We ran r²SCAN+rVV10 on a surface O atom (bonded to Ga, Zn and In, and to Al of the adsorbate; 1.7 Å below the adsorbate-free surface's top heavy atom) beside intact adsorbed AlCl3 on bare amorphous InGaZnO4 (coverage 0.86 per nm²) (remark: one small patch, and a learned potential made the glass) and found that its bond length d(O-Ga) is 1.92 Å, its bond length d(O-Zn) is 2.05 Å, its bond length d(O-In) is 2.36 Å and its O–Al(ads) bond length is 1.85 Å.